Simulation summary

formula	system	functional	remark	result
InGaZnO4 (amorphous, quench rate = 270 K/ps)	O atom (bonded to 3 In and 1 Ga; to 2 In and 1 Ga without the defect; 3.25 Å from the defect) at an O vacancy (charge +2; the missing O was bonded to 2 In and 1 Ga; nearest metals In at 2.6 Å, In at 2.6 Å, Zn at 2.8 Å, In at 2.9 Å and Ga at 3.1 Å)	DFT (r2SCAN)	not checked against measurements; a learned potential made the glass; without the cell's charged background, about 0.2 eV higher per unit of positive charge; with the core hole its sign may differ	initial-state O 1s binding-energy shift (relative to its element's mean in the defect-free film) 0.38 eV; initial-state O 1s binding-energy shift (relative to the same atom without the defect) 0.23 eV
amorphous ternary oxide containing indium and gallium in a mole ratio of 1 to 1	In atom (bonded to 5 O; to 6 O without the defect; 2.49 Å from the defect) at an O vacancy (charge 0; the missing O was bonded to 4 In; nearest metals In at 1.7 Å, In at 2.1 Å, In at 2.5 Å, In at 2.6 Å and Ga at 3.8 Å)	DFT (r2SCAN)	such values missed their lab check, which had only other elements; a learned potential made the glass; includes a lasting rearrangement of the glass	quadrupole coupling C_Q of ¹¹⁵In 211 MHz; field-gradient asymmetry η 0.78
H_i defect in amorphous Ga-Zn oxide, cation ratio Ga:Zn = 1:2	defect charge -1, H bridging two Zn at 1.62 and 1.70 Å, H to nearest O 2.79 Å	DFT (r2SCAN)	a learned potential made the glass; this method's wavenumbers just missed their lab check	highest harmonic wavenumber of H 1568 cm-1; Bader charge of H -0.41 e
aqueous conversion of [Pb(H2O)6]²⁺ (distorted pentagonal pyramidal, singlet) to [Pb(H2O)4]²⁺ (seesaw, singlet)	water gained or lost referenced to the liquid	PBE0-D3(BJ)/SMD//B3LYP-D4 with no outer waters	not checked against measurements	standard Gibbs energy change at 25 °C -5.6 kJ/mol
a-HfO2 surface, OH coverage 6.7 nm⁻²	reaction O-Hf(NMe2)3* + H2O → O-Hf(NMe2)2(OH)* + HNMe2 (co-reactant's ligand exchange; following O-H* + Hf(NMe2)4 → O-Hf(NMe2)3* + HNMe2; the grafted Hf is bonded to one O and one OH of the surface), slab model with a 1.19 nm² lateral cell	HSE06-D3(BJ)//r²SCAN+rVV10	r2SCAN+rVV10 missed its lab check on barriers; a barrierless path may exist; one patch of a glass that a learned potential made; the barrier may be largely the molecule's release from another site	activation barrier (from the adsorbed state) 0.24 eV; transition-state energy (relative to the separated reactants) -0.54 eV; reverse barrier (from the adsorbed products) 0.80 eV; overall barrier (largest rise from any state to a later one, desorption included) 0.54 eV
gas-phase reaction CoCp(CO) + Si(NH2)4 → CoH(NHSi(NH2)3)Cp(CO)	second reactant: a molecular model of an amino group; surface modeled: silicon nitride	ωB97X-D3(BJ)	-	reaction entropy at 298 K and 1 bar -186.3 J/(mol K); zero-point contribution to the reaction enthalpy 0.5 kJ/mol
bcc Mo Σ17 (1 -5 5)/(-7 -1 1) asymmetric grain boundary (61.9°) with interstitial O	60 sites prescreened with a machine-learned potential, this one at rank 57 from the most stable, 0.71 solute atoms per square nanometre	r²SCAN + Landauer transport	this method missed its lab check on pure metals' clean boundaries	specific resistance added to the clean boundary's 0.038 fΩ m²; specific resistance 0.990 fΩ m²; mean electron reflection probability (incident from the (1 -5 5) grain) 53.1 %; mean electron reflection probability (incident from the (-7 -1 1) grain) 55.6 %; Landauer conductance per area 0.5490 ×10¹⁵ S/m²
Ru(CO)2 adsorbed on N-precovered Ru(0001) with 3.9 N atoms per nm²	slab area 1.02 × 10⁻¹⁴ cm² per cell	RPBE//rev-vdW-DF2	the same calculation in rev-vdW-DF2 missed its lab check on clean surfaces; the search may have missed a lower arrangement of the layer	formation energy (against Ru(s), CH4(g), H2O(g) and H2(g)) 3.83 eV; change in adsorption energy from the clean surface (positive if weaker) 0.01 eV